Computed values

At the DFT-r2SCAN level, the neutral V_{Sn} defect in AlSc₆Sn in #123 (32-site supercell) shows a D(E) averaged from about 0.4 eV below to about 0.4 eV above E_F of 1.470 states/eV per atom.
At the r²SCAN+D4 level, the neutral Al_{As} defect (next to 2 Al and 2 In) in Al₄As₃InP₂ in #119 (30-atom supercell, referenced to the pure elements) (remark: doubtful: it includes the strain energy of another functional's geometry) shows a formation energy E_f of 3.41 eV.
At the r²SCAN+D4 level, the Hg₂S₃TeZn₂ (11-20) surface in #156 (10.1 Å thin film) shows a VBM depth below vacuum of 5.23 eV.
At the DFT-PBEsol level, the Na_{Ta} defect (12-fold site) in B₂Ta₃ in #127 (1 out of 18) shows an energy of substitution of 4.17 eV.
According to GAM, the (11-20) surface of SrMg2Zn2In2 in R-3m (6.9 Å film) (remark: doubtful: it includes the strain energy of another functional's geometry) has a surface energy of 0.38 J m-2.
At the r²SCAN+rVV10 level, the Cs₂NiPo₂ (0 1 0) surface in #71 (8.4 Å thin film) shows a calculated electronic band gap of 0.71 eV.
According to DFT-r2SCAN, the HfNb₂Ta₂ (0001) surface in #166 (9.5 Å thin film) has a D(E) averaged from about 0.2 eV below to about 0.2 eV above E_F of 1.328 states/eV per atom.
At the GAM level, AlN₃Ti₄ MAX phase (remark: doubtful: it includes the strain energy of another functional's geometry) shows a ΔE_f of -0.95 eV/atom.
At the BEEF-vdW level, the CuHfPd (1 1 0) surface in #107 (14.3 Å thin film) (remark: doubtful: it includes the strain energy of another functional's geometry) shows a surface energy of 1.62 J m-2.
At the WC level, CaSe₂Zn in #65 (remark: doubtful) shows a hole effective mass (harmonic mean over directions) of 1.701 m_0.
According to DFT-PBEsol, CsSbSr in #129 (remark: doubtful) has a hole effective mass (harmonic mean over directions) of 0.951 m_0.
At the DFT-HSE06 level, the neutral V_{As} defect (site 2 of 5) in Al₆As₅Sb in #156 (48-site supercell) (remark: doubtful) shows a cell spin magnetic moment of 0.500 Bohr magnetons and a maximum site-projected spin moment of 0.038 Bohr magnetons.
According to DFT-r2SCAN, the I_{Se} defect (site 2 of 2) in Pt₃Se₄ in #166 (1 out of 16) has a D(E) averaged from about 0.4 eV below to about 0.4 eV above E_F of 0.310 states/eV per atom.
At the MS1 level, SnTi₂Zn in #139 (remark: doubtful: it includes the strain energy of another functional's geometry) shows a ΔE_f of -0.39 eV/atom.
According to DFT-r2SCAN, the (101) surface of Ba2Zn in I4/mcm (11.0 Å film) has an average nearest-neighbour interatomic distance of 3.257 Å, a slab thickness between the outermost nuclei of 9.169 Å and a minimum interatomic distance of 3.024 Å.
At the DFT-PBEsol level, the neutral V_{Ba} defect in Ba₂H₆Ru in #225 (36-site supercell) shows a calculated largest spacing between adjacent energy levels near the Fermi level of 1.832 eV and a calculated HOMO-LUMO gap of 0.000 eV.
According to OFR2, Cd₃MnNiZn₃ in #38 has a D(E) averaged from about 0.4 eV below to about 0.4 eV above E_F of 0.389 states/eV per atom, a spin polarization near the Fermi level of -13.95 % and a maximum site-projected spin moment of 3.467 Bohr magnetons.
At the DFT-HSE06 level, the W_{Mo} defect (site 2 of 4) in a sheet of Mo₄S₈Se₂Ti (1 out of 8) shows a calculated largest spacing between adjacent energy levels near the Fermi level of 0.950 eV and a calculated HOMO-LUMO gap of 0.274 eV.
According to r²SCAN+SOC, the AuPt₃Zn₄ (1 1 0) surface in #123 (6.0 Å thin film) (remark: doubtful) has a D(E) averaged from about 0.2 eV below to about 0.2 eV above E_F of 0.391 states/eV per atom.
At the DFT-r2SCAN level, the Cd_{Al} defect (site 5 of 5) in Al₅CoCu₃Ni in #99 (1 out of 20) shows an energy of substitution of 1.22 eV.
According to GAM, LaHS2 in P21/m has a lowest zone-center optical phonon frequency (negative if imaginary) of 71.21 cm^-1.
At the DFT-PBEsol level, Ge₃SbTe₅Tl in #8 shows a calculated largest spacing between adjacent energy levels near the Fermi level of 0.258 eV and a calculated HOMO-LUMO gap of 0.258 eV.
According to DFT-HSE06, a (100) slab of Mo₂NiRu (~8 Å slab cut parallel to {110} of the tetragonal parent structure, with Cu occupying the outermost Ni sites) has a D(E) averaged from about 0.2 eV below to about 0.2 eV above E_F of 0.570 states/eV per atom.
According to DFT-PBEsol, the BeHgS₂ (1 0 0) surface in #33 (12.8 Å thin film) has a conduction band minimum below the vacuum level of 4.31 eV.
According to DFT-HSE06, the HgTe₅Zn₄ (1 0 0) surface in #119 (8.7 Å thin film) has an average nearest-neighbour interatomic distance of 2.633 Å, a slab thickness between the outermost nuclei of 7.176 Å and a minimum interatomic distance of 2.603 Å.
According to DFT-PBEsol, CaCu₆Mg₆ in #12 has a D(E) averaged from about 0.4 eV below to about 0.4 eV above E_F of 0.414 states/eV per atom.
At the r²SCAN-L level, Ga₂Rb₂SSe₃ in #1 shows an electron effective mass of 0.30 m_0.
According to DFT-HSE06, CdHgMgS₄Zn in #5 (remark: doubtful: it includes the strain energy of another functional's geometry) has an enthalpy of mixing ΔH_mix from the C2 end members CdHg₂ZnS₄ and CdMg₂ZnS₄ of 1.610 meV per atom.
According to EV93, Au substituting for Pd (site 1 of 2) in D022 VPd3 in I4/mmm (1 in 24) (remark: doubtful) has a cell spin magnetic moment of 6.435 Bohr magnetons.
According to HSE06+D3, Sb2SnTe4Se in P1 has a calculated electronic band gap of 1.21 eV.
According to DFT (LDA), a (101) slab of Sb₃Ti₅ (≈7 Å thick, Ti → Nb substitution at the outermost Ti sites) has a D(E) averaged from about 0.2 eV below to about 0.2 eV above E_F of 0.983 states/eV per atom.
At the DFT-HSE06 level, the AgO₈P₃ (1 1 0) surface in #12 (4.1 Å thin film) shows a VBM depth below vacuum of 8.17 eV.